Computed values

PBEsol+D3(BJ) predicts that a neutral O monovacancy (site 2 of 3) in magnesium sulfate (space group #31) (24-atom cell, from the pure elements) (remark: doubtful: it includes the strain energy of another functional's geometry) has a formation energy of 2.89 eV.

PET-OMat-S (machine-learned potential) gives a neutral Al interstitial in TiAgAl3 (space group #160) (35-atom cell, from the pure elements) a formation energy of 2.41 eV.

r²SCAN predicts that neutral Ni on the U site in UNi2Al3 (space group #65) (36-atom cell, from the pure elements) (remark: doubtful) has a formation energy of 3.34 eV.

PBEsol gives a neutral Hf monovacancy (next to 2 Al and 8 Ge) in Hf4AlGe7 (space group #5) (48-atom cell, from the pure elements) a formation energy of 2.75 eV.

HSE06 gives the neutral Li interstitial in lutetium phosphate (space group #88) (24-atom cell, from the pure elements) (remark: doubtful: it includes the strain energy of another functional's geometry) a formation energy of 3.40 eV.

HSE06 gives a neutral B-on-Ru antisite in Mg3Ru3Ga2B (space group P-62m) (27-atom cell, from the pure elements) (remark: doubtful: it includes the strain energy of another functional's geometry) a formation energy of 1.46 eV.

HSE06 predicts that a neutral S monovacancy (site 5 of 7) in Mg3Pb5S7Se (space group #8) (48-atom cell, from the pure elements) (remark: doubtful: it includes the strain energy of another functional's geometry) has a formation energy of 3.54 eV.

SCAN gives a neutral Zr vacancy in ZrFeZn4 (space group F-43m) (24-atom cell, from the pure elements) (remark: doubtful: it includes the strain energy of another functional's geometry) a formation energy of 0.96 eV.

r2SCAN+SOC gives a neutral Pd interstitial in Ca2Pd3Sb4 (space group I4/mmm) (36-atom cell, from the pure elements) (remark: doubtful: it includes the strain energy of another functional's geometry) a formation energy of 0.15 eV.

r²SCAN predicts that a neutral Mo vacancy in NbWMo2Si8 (space group I4/mmm) (24-atom cell, from the pure elements) has a formation energy of 4.42 eV.

PBEsol gives a neutral O vacancy (site 8 of 10) in Ta3NbO10 (space group P1) (28-atom cell, from the pure elements) a formation energy of 6.23 eV.

rev-vdW-DF2 predicts that a neutral Ba monovacancy (5-fold site) in Ba4Ag2Ga (space group #166) (28-atom cell, from the pure elements) (remark: doubtful: it includes the strain energy of another functional's geometry) has a formation energy of 1.39 eV.